gas-phase reaction GaF3(PMe3) → GaF3 + PMe3; PBE0-D3(BJ); d(Ga-P) to the leaving ligand in the reactant: 2.386 Å; cumulative Wiberg-Mayer bond order of the leaving ligand to the remaining fragment: 0.64; relaxed bond force constant k_relaxed for the bond that dissociates: 117 N/m; Σq_Bader over the atoms of the leaving ligand, reactant state: 0.34 e; bond snapping energy (electronic, unrelaxed fragments): 237 kJ mol⁻¹
gas-phase reaction GaEt3(PH3) → GaEt3 + PH3; PBE0-D3(BJ); d(Ga-P) to the leaving ligand in the reactant: 2.643 Å; cumulative Wiberg-Mayer bond order of the leaving ligand to the remaining fragment: 0.45; relaxed bond force constant k_relaxed for the bond that dissociates: 29 N/m; Σq_Bader over the atoms of the leaving ligand, reactant state: 0.11 e; bond snapping energy (electronic, unrelaxed fragments): 56 kJ mol⁻¹